crystal & space group & case & functional & remark & surface energy per unit area [J m-2] \\
\hline
Ga$_{5}$P$_{2}$Sb$_{3}$ & R3m, no. 160 & (11$\bar{2}$0) surface plane, 8.3 Å thick layer & PET-OMAD-S (machine-learned potential) & - & 0.51 \\
plutonium monosilicide (PuSi) & Pnma, no. 62 & (0 0 1) surface plane, 11.2 Å thick layer & PET-OMat-S (machine-learned potential) & - & 1.21 \\
Nb11Mo & Cmmm & (010) surface, 20.8 Å film & DFT-r2SCAN & - & 2.25 \\
Pt$_{8}$Al & I4/mmm, no. 139 & (1 0 0) surface plane, 8.3 Å thick layer & SG4 & doubtful: it includes the strain energy of another functional's geometry & 2.53 \\
In$_{2}$Ga$_{2}$S$_{5}$Se & C2, no. 5 & (1 0 0) surface plane, 4.6 Å thick layer & DFT-r2SCAN & - & 0.35 \\
InAu3Sn & Pmmn & (100) surface, 11.1 Å film & PET-OMat-S (machine-learned potential) & - & 0.50 \\
NbSn$_{2}$ & I4/mcm, no. 140 & (1 0 1) surface plane, 10.8 Å thick layer & optPBE-vdW & doubtful: it includes the strain energy of another functional's geometry & 1.05 \\
Zn2SeTe & I-42d & (110) surface, 14.5 Å film & DFT-r2SCAN & - & 0.36 \\
NiCu2Sn4 & C2/m & (010) surface, 6.2 Å film & vdW-DF2 & doubtful: it includes the strain energy of another functional's geometry & 0.53 \\
V$_{8}$Ru & I4/mmm, no. 139 & (1 1 0) surface plane, 12.6 Å thick layer & MS-PBEl & doubtful: it includes the strain energy of another functional's geometry & 2.92 \\
Ta$_{2}$Nb$_{2}$Mn & I4/mmm, no. 139 & (1 1 0) surface plane, 8.9 Å thick layer & DFT-r2SCAN & - & 2.52 \\
Mg$_{3}$Rh$_{2}$Zn$_{4}$ & C2/m, no. 12 & (1 0 0) surface plane, 8.3 Å thick layer & optB88-vdW & doubtful: it includes the strain energy of another functional's geometry & 1.65 \\
BeCd$_{2}$SeTe$_{2}$ & I$\bar{4}$m2, no. 119 & (1 0 0) surface plane, 10.6 Å thick layer & DFT-PBEsol & - & 0.33 \\
Bi$_{2}$Pd & Fm$\bar{3}$m, no. 225 & (1 1 0) surface plane, 11.9 Å thick layer & DFT-HSE06 & doubtful: it includes the strain energy of another functional's geometry & 0.52 \\
ZrNi$_{5}$B$_{2}$ & Immm, no. 71 & (1 0 0) surface plane, 8.4 Å thick layer & DFT (LDA) & doubtful: it includes the strain energy of another functional's geometry & 2.95 \\
Ba$_{2}$Pt$_{3}$ & Cmce, no. 64 & (1 1 0) surface plane, 4.9 Å thick layer & DFT-HSE06 & doubtful: it includes the strain energy of another functional's geometry & 0.85 \\
TaNbW$_{2}$ & P4/mmm, no. 123 & (1 1 0) surface plane, 6.8 Å thick layer & DFT-HSE06 & doubtful: it includes the strain energy of another functional's geometry & 3.24 \\
Y$_{4}$AgZn & P4/mmm, no. 123 & (1 1 0) surface plane, 12.5 Å thick layer & PET-OMAD-S (machine-learned potential) & - & 0.93 \\
MgCd$_{2}$STe$_{2}$ & P3m1, no. 156 & (11$\bar{2}$0) surface plane, 6.6 Å thick layer & DFT-PBEsol & - & 0.32 \\
LaAu$_{3}$Ge & Cm, no. 8 & (0 1 0) surface plane, 13.0 Å thick layer & DFT-r2SCAN & doubtful: it includes the strain energy of another functional's geometry & 0.99 \\
CuAlSTe & Cc, no. 9 & (0 1 0) surface plane, 15.9 Å thick layer & DFT-HSE06 & - & 0.39 \\
Rb$_{2}$NaAs & P6$_{3}$/mmc, no. 194 & (10$\bar{1}$0) surface plane, 9.3 Å thick layer & DFT-PBEsol & - & 0.35 \\
Cu$_{7}$Al & R$\bar{3}$m, no. 166 & (11$\bar{2}$0) surface plane, 6.4 Å thick layer & PET-OMat-S (machine-learned potential) & - & 1.51 \\
WPtAu & P4/nmm & (001) surface, 12.3 Å film & vdW-DF3-opt2 & doubtful: it includes the strain energy of another functional's geometry & 1.05 \\